Calculated properties

Calculations on La2BiTe in R-3m with r2SCAN+SOC yield a DOS near EF (about ±0.4 eV) of 0.478 states/eV per atom.

Calculations on Mo4As3P in Pm with HSE06 yield a DOS near EF (about ±0.4 eV) of 0.408 states/eV per atom.

Calculations on a neutral Rh_Nb center (site 5 of 5) in TaNb14Rh in P4/mmm (calculated in a cell of 32 atoms) with HSE06 yield a DOS near EF (about ±0.4 eV) of 0.848 states/eV per atom.

Calculations on Cr substituting for Cu (site 1 of 2) in La3Cu2BiO8 in P4mm (1 in 4) with r2SCAN+rVV10 (remark: doubtful: the average over energy may be far from the value at the Fermi level itself, and can even change the other way) yield a DOS near EF (about ±0.4 eV) of 0.151 states/eV per atom.

Calculations on a Mn_V center (site 2 of 7) in V15Co in Cmmm (3.33% Mn substitution) with HSEsol (remark: doubtful: it relaxed to a cell whose proportions differ from the given one's by over 8%) yield a DOS near EF (about ±0.4 eV) of 0.884 states/eV per atom.

Calculations on Ag8Ga in I4/mmm with HSE06 yield a DOS near EF (about ±0.4 eV) of 0.223 states/eV per atom.

With r2SCAN+SOC, we obtain for an Au_Pd center (site 2 of 2) in Pd2NiAg3Sn2 in Pm (substituted fraction x = 1/8) a DOS near EF (about ±0.4 eV) of 0.453 states/eV per atom.

With LDA, we obtain for a Ga_Sn center in TaSn2 in I4/mcm (substituted fraction x = 1/16) a DOS near EF (about ±0.4 eV) of 0.527 states/eV per atom.

With HSE06, we obtain for a neutral Mg vacancy (next to 2 In and 10 Mg) in Mg8In in I4/mmm (27-atom cell) a DOS near EF (about ±0.4 eV) of 0.380 states/eV per atom.

Calculations on Au substituting for Pt in PtPd2Ge4 in R-3m (1 in 4) with HSE06 yield a DOS near EF (about ±0.4 eV) of 0.291 states/eV per atom.

With MS-B86bl, we obtain for a K_La center in LaCo2BP in I4mm (substituted fraction x = 1/5) a DOS near EF (about ±0.4 eV) of 0.502 states/eV per atom.

With PBEsol, we obtain for C substituting for N (next to 4 Hf and 2 Zr) in Hf3ZrN2 in C2/m (1 in 12) a DOS near EF (about ±0.4 eV) of 0.709 states/eV per atom.

Calculations on a Sn_In center in Mg7In in Fm-3m (substituted fraction x = 1/8) with r2SCAN+SOC yield a DOS near EF (about ±0.4 eV) of 0.379 states/eV per atom.

With PBEsol, we obtain for a Zn_Ga center (8-fold site) in Au8Ga3Sn2 in C2/m (substituted fraction x = 1/6) a DOS near EF (about ±0.4 eV) of 0.319 states/eV per atom.

With PBEsol, we obtain for Hf12Ga3SiC8 in P31m (close pair) a DOS near EF (about ±0.4 eV) of 0.260 states/eV per atom and a pairwise interaction energy ΔE_int (positive = repulsive) of -0.501 eV.

Calculations on Ba2SnSb2 in C2/m with PBEsol yield a DOS near EF (about ±0.4 eV) of 0.437 states/eV per atom.

Calculations on an Ir_Mn center in full-Heusler MnCo2Si (substituted fraction x = 1/8) with PBEsol (remark: doubtful: the average over energy may be far from the value at the Fermi level itself, and can even change the other way) yield a DOS near EF (about ±0.4 eV) of 0.499 states/eV per atom and a spin polarization around the Fermi energy of 23.36 %.

Calculations on Hf11WO3 in P-1 (middle pair) with r2SCAN yield a DOS near EF (about ±0.4 eV) of 0.571 states/eV per atom.

With r2SCAN+D3(BJ), we obtain for BaZn2GeSi in I4mm a DOS near EF (about ±0.4 eV) of 0.158 states/eV per atom.

Calculations on PVS4 in P-1 with HSE06+D3(BJ) yield a DOS near EF (about ±0.4 eV) of 0.018 states/eV per atom and a largest single-site spin moment (m_max) of 1.595 μ_B.

With rev-vdW-DF2, we obtain for a neutral V_Rh center (site 1 of 2) in Rh4PtAl5 in P4/mmm (calculated in a cell of 40 atoms) a DOS near EF (about ±0.4 eV) of 0.328 states/eV per atom.

Calculations on Cd substituting for Bi in LaNiBi in P63/mmc (1 in 12) with r2SCAN yield a DOS near EF (about ±0.4 eV) of 0.518 states/eV per atom.

With r2SCAN, we obtain for a P_Se center in La5CSe4 in I4 (substituted fraction x = 1/12) a DOS near EF (about ±0.4 eV) of 0.433 states/eV per atom.

With HSE06, we obtain for Ti substituting for Ta in SrTa2Nb2O6 in P4/mmm (1 in 6) a DOS near EF (about ±0.4 eV) of 0.145 states/eV per atom.